{"compound": "TaSeS", "space_group": "P3m1, no. 156", "method": "DFT-LDA", "volume per atom [Å³ per atom]": 19.1}
{"compound": "ThAsTe", "space_group": "P4/nmm", "method": "r2SCAN+rVV10", "volume per atom [Å³ per atom]": 27.3}
{"compound": "Li₃SrNiP₂", "space_group": "R3m, no. 160", "method": "r²SCAN", "volume per atom [Å³ per atom]": 16.3}
{"compound": "Li₃(NH₂)₂Br", "space_group": "Immm, no. 71", "method": "HSE06+D3", "volume per atom [Å³ per atom]": 10.5}
{"compound": "LiBe2AlTe4", "space_group": "I-4", "method": "r2SCAN+rVV10", "volume per atom [Å³ per atom]": 25.5}
{"compound": "PdPt₃", "space_group": "Pm3̄m, no. 221", "method": "r2SCAN+rVV10", "volume per atom [Å³ per atom]": 15.0}
{"compound": "K₂CdI₂F₂", "space_group": "I4/mmm, no. 139", "method": "vdW-DF3-opt2", "volume per atom [Å³ per atom]": 26.3}
{"compound": "Y5NiPb3", "space_group": "P63/mcm", "method": "r²SCAN", "volume per atom [Å³ per atom]": 27.0}